First-principles data

- NaLuRuH6 [F-43m]: mBEEF CBM effective mass 0.71 mₑ
- ordered CuGaSe1.5S0.5 [C2]: MS-B86bl CBM effective mass 0.07 mₑ
- YVS4 [P-1]: DFT-LDA (remark: doubtful) CBM effective mass 1.48 mₑ
- Cs2Zn2SnTe4 [C2/m]: HSE06 hybrid DFT (remark: doubtful) CBM effective mass 0.36 mₑ
- Ca2SnSe3 [P-3m1]: MVS (remark: doubtful) CBM effective mass 0.31 mₑ
- CsInF2Cl2 [P4/mmm]: r2SCAN meta-GGA CBM effective mass 0.42 mₑ
- HfGe2SiO8 [I-4m2]: rMGGAC CBM effective mass 0.41 mₑ
- B7As2Sb5 [R3m]: r2SCAN meta-GGA CBM effective mass 0.30 mₑ
- ordered In0.75Al0.25Sb0.25As0.75 [Pmm2]: HSE12+SOC CBM effective mass 0.05 mₑ
- LiCu3TiTe4 [P-43m]: DFT (PBEsol) CBM effective mass 1.46 mₑ
- MgPb3Sn2Te6 [P3m1]: TASK CBM effective mass 0.18 mₑ
- NaInS2 [R3m]: MS2 CBM effective mass 0.54 mₑ
- Hg3Al3Sb3SO2 [Cm]: r2SCAN+D3(BJ) CBM effective mass 0.25 mₑ
- Ti2SnO6 [P-31m]: MS1 CBM effective mass 0.85 mₑ
- Ca5Bi2O2 [P4/mmm]: MS1 CBM effective mass 0.19 mₑ
- ZnAlGaSe3Te [P1]: DFT (PBEsol) CBM effective mass 0.16 mₑ
- ordered Hg0.25Zn0.75S0.25Se0.75 [Cm]: DFT-LDA CBM effective mass 0.07 mₑ
- ordered Mg2NBr0.5I0.5 [R-3m]: HSE06 hybrid DFT CBM effective mass 0.20 mₑ
- CdHgZn2S4 [R3m]: DFT (PBEsol) CBM effective mass 0.10 mₑ
- CsRbThPbS4 [P2/m]: DFT (PBEsol) CBM effective mass 0.71 mₑ
- LiNaMoSe4 [I-4]: DFT (PBEsol) CBM effective mass 1.15 mₑ
- ordered Sn0.25Ge0.125Si0.625 [P-42m]: SCAN CBM effective mass 0.14 mₑ
- Ga2BP3 [I-4m2], on the lattice of Al2BP3: DFT-LDA CBM effective mass 0.32 mₑ
- Cd2TlPN4 [Pmn21]: HSE06 hybrid DFT CBM effective mass 0.21 mₑ